DFT results

interstitial H in amorphous InGaZnO4 of low density (4.75 g/cm³), charge -1, with H bonded to Zn at 1.67 Å, In at 2.12 Å, and 2.61 Å from the nearest O / r2SCAN meta-GGA (remark: a learned potential made the glass; this method's wavenumbers just missed their lab check) / frequency of the highest harmonic H mode 1366 cm^-1 / Bader charge of the hydrogen atom -0.46 e